DFT-r2SCAN predicts that Ag3P11 [Cm] has a minimum first-shell distance around P of 2.178 Å.

SevenNet-l3i5+D3(BJ) (machine-learned potential) gives Ag$_4$SF$_2$ [I4/mmm] an E$_f$ of -0.5 eV/atom.

HSEsol+SOC gives C$_8$H$_8$Cl$_4$ [P2$_1$/c] a calculated minimum direct band gap of 4.938 eV and an orientationally averaged effective hole mass (harmonic average) of 1.819 m_0.

DFT-PBEsol gives Fe$_9$Co$_2$Ni [P4/mmm] an atomic volume of 11 A^3/atom.